Calculated properties

Fe3NiO6 in Pc was studied in r²SCAN, where its largest spin moment on one atom equals 3.960 μB.
manganese aluminum oxide spinel in Fd-3m was studied in GGA-PBEsol, where its largest spin moment on one atom equals 3.861 μB. In experiments on it, the ordered moment is 3.7 μB (spinel, for Mn, neutron diffraction).
Within GGA-PBE, La2MnAlO6 in P4/mmm (P = 8 GPa) (remark: doubtful) is found to have a largest spin moment on one atom of 2.779 μB.
EuHgSe2 in Pmc21 was studied in PBE+U, where its largest spin moment on one atom equals 6.750 μB.
Sr3HfMoO7 in I4mm was studied in WC (remark: doubtful), where its largest spin moment on one atom equals 0.005 μB.
Sr2RuPbO6 in P4/mmm (constrained to the Ba2RuPbO6 lattice) was studied in GGA-PBEsol, where its largest spin moment on one atom equals 1.939 μB.
CaTi2Sn2 in P4/nmm was studied in SCAN, where its largest spin moment on one atom equals 1.621 μB.
ZnCr2O4 in Fd-3m (-1.2% biaxial strain in the (001) plane) was studied in GGA-PBEsol (remark: not the ground state), where its largest spin moment on one atom equals 2.384 μB, its energy relative to the unstrained cell equals 2.275 meV/atom and its mean in-plane stress, positive in tension equals -3.158 GPa.
Within LDA, Na2MnO3 in C2/m (remark: not the ground state) is found to have a largest spin moment on one atom of 2.705 μB.
Within r²SCAN, Pb2FeNbO6 in Pmm2 (spins alternating (010) planes) is found to have a largest spin moment on one atom of 3.977 μB. Measurements on PbFe0.5Nb0.5O3 (alloy, rhombohedral perovskite, R3) find an ordered moment of 2.55 μB (polycrystal, for Fe, 4.2 K, neutron diffraction).
Within LDA, VBrCl in Cm (at 0.5 GPa) is found to have a largest spin moment on one atom of 2.497 μB.
BaPbV2Se6 in P-6m2 was studied in HSE06, where its largest spin moment on one atom equals 1.873 μB.
Within GGA-PBEsol, Na7MnAs4 in P-42m (at 1 GPa) is found to have a largest spin moment on one atom of 2.737 μB.
Cs3ErBr6 in Fm-3m was studied in r²SCAN, where its largest spin moment on one atom equals 2.824 μB.
Within GGA-PBE, iron(III) chloride in Pm-3m (P = 6 GPa) is found to have a largest spin moment on one atom of 3.493 μB. As measured, FeCl3 (rhombohedral) at ambient pressure has an ordered moment of 4.3 μB (for Fe, neutron diffraction).
Within GGA-PBE, nickel chromate in Cmcm (+0.5% uniaxial deformation along [100]) is found to have a largest spin moment on one atom of 1.484 μB.
Rb2KCrF6 in Fm-3m was studied in GGA-PBE, where its largest spin moment on one atom equals 2.536 μB.
Within PBE+U, Na2MnF6 in P-3m1 is found to have a largest spin moment on one atom of 2.980 μB.
Ag2CoAl in P3m1 was studied in GGA-PBEsol (remark: doubtful), where its largest spin moment on one atom equals 1.128 μB.
Within GGA-PBEsol, Ni3SeO6 in R3 is found to have a largest spin moment on one atom of 1.365 μB.
Within PBE+U, NaCdNiF6 in P-31c is found to have a largest spin moment on one atom of 2.330 μB.
Within GGA-PBE, a free-standing 2D crystal of NiBi2S2Te2 is found to have a largest spin moment on one atom of 1.065 μB.
Within HSE06, CuIn2SnO6 in P-6m2 (P = 20 GPa) is found to have a largest spin moment on one atom of 0.775 μB.
Ni4TiGeO8 in F-43m was studied in r²SCAN, where its largest spin moment on one atom equals 1.639 μB.